amorphous InGaZnO$_{4}$ cooled from the melt at 270 K/ps, Ga atom (bonded to 5 O at 1.86 to 2.19 Å), melt-quench model no. 2, without defects by HSE06 on r2SCAN geometries (remark: such values missed their lab check; a learned potential made the glass) => gallium-71 quadrupolar coupling C_Q 20.7 MHz